Computed values

HSEsol predicts that the (101) surface of AuGaSe2 [P42/m] (8.8 Å film) has a valence band maximum below the vacuum level of 6.54 eV.